Ca₂InGaO₅ [Cmc2₁, No. 36] by r²SCAN → B0 126 GPa
MgIrCu [Imma] by r²SCAN → B0 156 GPa
Sc₅Ni₂Te [I4/mcm, No. 140] by r²SCAN → B0 80 GPa
Sc₂Hf₂C₃ [C2/m, No. 12] by r²SCAN → B0 153 GPa
Ba₂Sc₂Bi₂P [I4/mmm, No. 139] by r2SCAN+rVV10 → B0 44 GPa
Ca₂GaGe₂ [P4/mbm, No. 127] by r²SCAN → B0 52 GPa
La3PtO7 [Cmcm] by r²SCAN → B0 123 GPa
Y₃Mg₂AgAu₂In [Amm2, No. 38] by r²SCAN → B0 77 GPa